Computed values

Compound & Space group & System & Method & Remark & Result \\
\hline
tetragonal pentaniobium trisilicide & I4/mcm, no. 140 & +1% biaxial strain parallel to (001) & DFT (PBE) & - & near-Fermi-level density of states (DOS, window half-width ≈ 0.4 eV) 0.431 states/eV per atom \\
MgBiSbSe4 & C2/m & +2% uniaxial strain along [100], other dimensions held & DFT (PBE) & doubtful: the differences between the cells may be largely numerical noise or rounding & effective mass of electrons 0.28 m0 \\